Calculated properties

| crystal | system | method | remark | result |
|---|---|---|---|---|
| reaction IrH(PF3)4(g) + 1/2 N2H4(g) → Ir(s) + 4 PF3(g) + NH3(g) | - | CCSD(T) with measured sublimation enthalpies | - | Δ_rH(298 K) 1.59 eV |
| α-cristobalite SiO₂(101) with single silanols (one OH per surface Si) at 4.9 per nm² | reaction O-SiMe3* + HfCl4 → O-HfCl3* + SiMe3Cl (inhibitor's displacement; following O-H* + SiMe3(NMe2) → O-SiMe3* + HNMe2; the grafted Si is bonded to one O of the surface), 1.63 nm² simulation cell | transition-state theory on rev-vdW-DF2//r2SCAN+rVV10 | not checked against measurements | log10 of the rate constant in s⁻¹ from the adsorbed state at 300 °C -5.4; log10 of the rate constant in s⁻¹ from the adsorbed state at 400 °C -2.9 |
| adlayer of Cp on Al-terminated θ-CuAl2(001) | periodic surface cell of 1.46 square nanometres | rev-vdW-DF2 | not checked against measurements | integral formation energy per adsorbate at 0.7 nm⁻², CH₄(g)/H₂(g) references 4.99 eV; integral formation energy per adsorbate at 1.4 nm⁻², CH₄(g)/H₂(g) references 5.02 eV; integral formation energy per adsorbate at 2.1 nm⁻², CH₄(g)/H₂(g) references 5.02 eV; integral formation energy per adsorbate at 2.7 nm⁻², CH₄(g)/H₂(g) references 5.00 eV; integral formation energy per adsorbate at 3.4 nm⁻², CH₄(g)/H₂(g) references 5.29 eV; integral formation energy per adsorbate at 4.1 nm⁻², CH₄(g)/H₂(g) references 5.45 eV |
| oxygen vacancy, amorphous InGaZnO₄, 3 K/ps cooling | realization no. 8 of the 168-atom cell | HSE06 (relaxed in HSE06) + transition-state theory with r2SCAN prefactors | a learned potential made the glass; not checked against measurements; corrected for the glass's own relaxation | trap-limited defect diffusivity at 100 °C as log10(D in cm²/s), E_F at the CBM, trapping in charge state 0 -23.5; trap-limited defect diffusivity at 200 °C as log10(D in cm²/s), E_F at the CBM, trapping in charge state 0 -18.8; trap-limited defect diffusivity at 300 °C as log10(D in cm²/s), E_F at the CBM, trapping in charge state 0 -15.8; trap-limited defect diffusivity at 400 °C as log10(D in cm²/s), E_F at the CBM, trapping in charge state 0 -13.7 |